Computed values

At the HSE level, Cl_C-B_Si in 4H-CSi (space group P63mc, #186) (4H polytype, charge +1, spin 1/2, on the hexagonal site of C and the quasi-cubic site of Si, about C1 symmetry, nucleus: C with 4 Si at 1.88 to 1.90 Å, 4.4 Å from the atom with the most spin) shows an isotropic HFCC for ¹³C of 24.1 MHz, a dipolar ¹³C hyperfine coupling constant T (A∥ = a_iso + 2T) of 1.50 MHz, a Voronoi spin population of the atom of 0.016 electrons, an integrated s spin density inside the atomic PAW sphere of 0.003 electrons and a net p-electron spin within the atom's projector augmented-wave sphere of 0.008 electrons.
At the r2SCAN on HSE06 geometries level, V_C-Sn_C in diamond (C) (charge +1, spin 1/2, about C2h symmetry, nucleus: C with 4 C at 1.52 to 1.55 Å, 2.41 Å from the atom with the most spin, mean of 4 alike) (remark: in a test radical the isotropic part was over 25% off the all-electron value) shows an isotropic HFCC for ¹³C of 10.2 MHz and a dipolar ¹³C hyperfine coupling constant T (A∥ = a_iso + 2T) of 2.60 MHz.